| Compound | Space group | Case | Theory | ΔE_sub [eV] |
|---|---|---|---|---|
| orthorhombic Eu2OI2 | Ibam | F atom occupying an O lattice site, 1 in every 6 substituted | PBEsol | 0.37 |